Computed values

According to GGA-PBEsol, kesterite ZnCu₂GeTe₄ (ε_[100] = -1%, uniaxial) has a lowest optical phonon frequency at Γ (imaginary shown as negative) of 52.90 cm-1.
According to r²SCAN, V₃Ta₂ in Fmmm has a lowest optical phonon frequency at Γ (imaginary shown as negative) of 57.18 cm-1.
According to MACE-MPA-0 (machine-learned potential), TiCrNiAl in F-43m (+1.2% uniaxial strain along [001]) has a lowest optical phonon frequency at Γ (imaginary shown as negative) of 185.6 cm-1.
According to HSE, V5Al in Cmmm has a lowest optical phonon frequency at Γ (imaginary shown as negative) of 160.0 cm-1.
At the r²SCAN level, In₂Co₂LaB in P4/mmm shows a lowest optical phonon frequency at Γ (imaginary shown as negative) of 90.11 cm-1.
At the PET-OMat-S (machine-learned potential) level, Al₄Ni₃Rh in Im-3m shows a lowest optical phonon frequency at Γ (imaginary shown as negative) of 108.9 cm-1.
At the EAM (force field) level, Mo₂W in P-1 (under biaxial strain of -1.5% in the (010) plane) shows a lowest optical phonon frequency at Γ (imaginary shown as negative) of 120.7 cm-1.
At the DFT-LDA level, Te in P3121 (+4.5% shear strain between [0001] and [1-100]) (remark: doubtful: it relaxed to a cell whose proportions differ from the given one's by over 8%) shows a lowest optical phonon frequency at Γ (imaginary shown as negative) of 73.55 cm-1.
According to r²SCAN+D3(BJ), PtI₂Br₂ in P2/m has a lowest optical phonon frequency at Γ (imaginary shown as negative) of 45.52 cm-1.
At the GGA-PBEsol level, HfZr2TiN4 in Pmm2 shows a lowest optical phonon frequency at Γ (imaginary shown as negative) of 165.6 cm-1, an electron-phonon coupling strength λ of 0.348 and an electronic MFP λe (T = 300 K) of 8.993 nm.
According to r²SCAN, GaIrMg in I4mm (under biaxial strain of -1% in the (001) plane) has a lowest optical phonon frequency at Γ (imaginary shown as negative) of 173.9 cm-1.
At the HSE06+D3 level, BBr₃ in P6₃/m (at 4 GPa) shows a lowest optical phonon frequency at Γ (imaginary shown as negative) of 46.24 cm-1.